r²SCAN+SOC predicts that tetragonal Au2La3Zn [P4/mmm] has a DOS within ~0.4 eV of EF of 0.815 states/eV per atom.

MS-B86bl gives cubic LiPbRhTi [F-43m] (+0.5% [001] uniaxial strain) an atomic volume of 16.1 Å^3/atom.

HLE16 predicts that tetragonal AgAlNi2O4 [I-42m] has a net spin moment of 0.50 μB per atom.

hybrid DFT (HSE06) predicts that FeIr2Al3 [P4/mmm] has an atomic volume of 12.6 Å^3/atom.